Calculated properties

OSn (space group F-43m) by WC (remark: doubtful: it includes the strain energy of another functional's geometry) → energy difference ΔE with respect to the P4/nmm phase 500.6 meV per atom
BiIn (space group P6_3/mmc) by DFT-PBEsol (remark: doubtful: it includes the strain energy of another functional's geometry) → energy difference ΔE with respect to the P4/nmm phase 86.93 meV per atom
BiFO (space group R-3m) by WC (remark: doubtful: it includes the strain energy of another functional's geometry) → energy difference ΔE with respect to the P4/nmm phase 13.22 meV per atom